Computed values

GGA-PBE gives MgZn7O8 (Pm) (+1.6% biaxial strain in the (010) plane) an atomic volume of 12.6 Å³ per atom.